When VMn5Al4 (space group P4/mmm) is calculated with r²SCAN, the ε1 at 633 nm is 3.1 and the absorptive part ε2 of the complex permittivity for 633 nm light is 18.
We ran r2SCAN+rVV10 on RhBi3Te (space group #11) and found that its ε1 at 633 nm is 6.6 and its absorptive part ε2 of the complex permittivity for 633 nm light is 22.